Simulation summary

Formula & Method & Minimum Ge-Ge distance [Å] \\
\hline
Σ7 (321)[-111] symmetric tilt grain boundary in diamond-cubic Ge & r2SCAN & 2.40 \\